Calculated properties

compound; symmetry; system; method; remark; result
Ta4Cr3; P6/mmm; -; r²SCAN; -; "cell parameter a 4.865 Å; lattice constant c 5.237 Å; mass density 13.61 g cm⁻³; mean NN distance 2.587 Å"
MgSn4Se5; R-3m; -; PET-OMat-S (machine-learned potential); -; lowest optical phonon frequency at Γ (imaginary shown as negative) 27.55 1/cm
NiPt2Co; P4/mmm; -; r²SCAN; -; "mean density of states in a window of roughly ±0.4 eV centred on EF 0.775 states/eV per atom; spin polarization ratio near the Fermi energy -57.62 %; maximum zone-centre vibrational frequency of the computational cell 247.7 1/cm; maximum local spin moment 2.219 μ_B"
TiSi2C3; P3m1; at 20 GPa; PBEsol on HSE06 bands+SOC; -; "hole mobility at 300 K averaged over x, y and z 263.2 cm²/Vs; hole mobility μh along [001] at 300 K 335.9 cm²/Vs"
Sc2HfN2; Immm; -; HSE06; -; calculated VBM–CBM gap 0.00 eV
SrZn3Si; I4mm; -; MS-PBEl; doubtful; mean density of states in a window of roughly ±0.2 eV centred on EF 0.295 states/eV per atom
Cs5HBr4; I4/m; -; r²SCAN; -; electron effective mass 0.66 mₑ
Sc2AgSn; Fm-3m; -; HSE06; -; "mean density of states in a window of roughly ±0.2 eV centred on EF 0.633 states/eV per atom; average Fermi velocity 3.633 10⁵ m/s"